Computed values

Calculations on the reaction O(surface) + F2(g) → 2 F(surface) + 1/2 O2(g) on SrTiO3(001) (tetragonal, TiO2-terminated), starting from the bare surface, with 7.4 O per square nanometre exchanged for 2 F apiece (surface unit cell of 1.21 nm²) with r2SCAN+rVV10 (remark: not checked against measurements; a rebuilt layer, which a real surface needn't reach; the slab may be too thin) yield a mean energy of reaction for building up this coverage from zero of -5.35 eV.

With RPBE//r2SCAN+rVV10, we obtain for the reaction HCl(g) → Cl(surface) + 1/2 H2(g) on Cl/Ge(100), coverage 9.4 Cl nm⁻², adsorbed on the clean p(2×2) buckled-dimer reconstruction (surface unit cell of 1.28 nm²) (remark: r2SCAN+rVV10 missed its lab check on metals; a rebuilt layer, which a real surface needn't reach) a mean energy of reaction for building up this coverage from zero of -0.48 eV.

Calculations on the reaction H(g) → H(surface) on Rh(100) slab, initially bare, with H surface coverage of 0.9 atoms per square nanometre (surface unit cell of 1.15 nm²) with RPBE//r2SCAN+rVV10 (remark: r2SCAN+rVV10 missed its lab check) yield a mean energy of reaction for building up this coverage from zero of -2.63 eV.